interstitial H near the interface of SiO2 on the polar faces of 4H-SiC (0.6 Å into the amorphous SiO2 from interface 1, the Si face, (0001), of 4H-SiC against SiO2, bonded to 1 Si at charge +1, bonded to 1 Si at charge -1) was studied in r2SCAN (remark: one site in one model; shallow levels aren't counted), where its thermodynamically stable charge state with E$_{F}$ at the 4H-SiC valence band maximum equals 1 e and its equilibrium defect charge with E$_{F}$ aligned to the bottom of the conduction band of 4H-SiC equals -1 e.
Within r2SCAN, a Ga atom (neighbours O at 1.85, 1.86, 2.02 and 2.09 Å; H at 1.72 Å; nearest metal Zn at 2.91 Å; 1.72 Å from the defect) at interstitial H (charge -1; as H on metal; nearest metals Ga at 1.7 Å, Zn at 1.7 Å, Zn at 3.4 Å, In at 3.6 Å and Zn at 3.6 Å) in amorphous InGaZnO4 of low density (4.75 g/cm³) (remark: such values missed their lab check; a learned potential made the glass; usually not the lowest form at this charge) is found to have a nuclear quadrupole coupling constant C_Q of ⁷¹Ga of -29.2 MHz and a η (EFG) of 0.25.
the gas-phase dissociative electron attachment e⁻ + TaF5(AsH3) → TaF5⁻ + AsH3 was studied in r²SCAN-D4//ωB97X-D3(BJ) (remark: not checked against measurements), where its minimum energy thermochemically required for the reaction at 0 K equals -0.62 eV.
MoCl5 adsorbed on a full inhibitor layer of bis(dimethylamino)dimethylsilane (bound by SiMe2(NMe2)2 + H* → SiC4H12N* + C2H7N; 2.1 per nm²), less one molecule per cell, on OH-terminated amorphous SiO$_{2}$ (4.1 OH nm⁻²) (1.45 nm² cell, gas at 10 Pa) was studied in transition-state theory on rev-vdW-DF2//r²SCAN+rVV10 (remark: not checked against measurements; a better pose may have been missed; one patch of a glass that a learned potential made; the reference layer relaxed to a lower form; the slab has a lower form; with estimated vibrations), where its log10 of the equilibrium fractional coverage by the intact molecule at 400 °C, ignoring reactions equals -8.7.
wurtzite AlN with Gd on 16.7% of the cation sites ((0001) film at +1% biaxial strain, one quasi-random Al40Gd8N48 cell, uniform polarization reversal through the layered hexagonal structure) was studied in r2SCAN (remark: not checked against measurements), where its energy barrier to polarisation reversal, ΔE$_{b}$ equals 371.2 meV per formula unit and its energy of the polarization-reversed state with respect to the starting state, for a fixed dopant arrangement equals 5.9 meV per formula unit.
A Si dopant on a F site in α-aluminium trifluoride (in the growth that favours it most, with chemical potentials relative to the elements of 0 eV for Si and -5.17 eV for F) was studied in r²SCAN with HSE06 band edges (remark: an unsure finite-size correction; not checked against measurements), where its E$_{form}$ at the VBM (q = +3) equals -10.55 eV, its E$_{form}$ at the VBM (q = +2) equals -5.87 eV and its E$_{form}$ at the VBM (q = -3) equals 34.22 eV.
Within HSE06 on r²SCAN geometries, an O atom (neighbours Ga at 1.82 Å (which has 3 O), Zn at 1.93 Å (4 O), Zn at 1.93 Å (4 O); 2.76 Å from the defect) at an O vacancy (charge +1; the missing O was bonded to 1 In, 1 Ga and 1 Zn; nearest metals Ga at 1.7 Å, In at 2.3 Å, Zn at 2.4 Å, In at 2.9 Å and Zn at 3.2 Å) in amorphous In-Ga-Zn-O (In:Ga:Zn = 4:2:3) (remark: a learned potential made the glass; it may ionize in a larger cell; this form is never the stable one in HSE06) is found to have a s contribution to the local spin moment in the PAW sphere of 0.008 electrons and an α minus β p-electron population in the atom's PAW sphere of 0.044 electrons.
an intermediate of the gas-phase ligand exchange MoO2Br2 + Al(N(CH3)2)3 → MoO2(N(CH3)2)Br + Al(N(CH3)2)2Br (singlet, with both the old and the new bonds) was studied in ωB97X-D3(BJ), where its Mo–Br distance (bond broken in the reaction) equals 2.74 Å, its Mayer bond order of the Mo–Br bond broken in the reaction equals 0.58, its Al–N distance (bond broken in the reaction) equals 1.97 Å, its Mayer bond order of the Al–N bond broken in the reaction equals 0.56, its r(Mo–N) for the bond made in the reaction equals 2.11 Å and its Mayer bond index of the Mo-N bond that the reaction creates equals 0.67.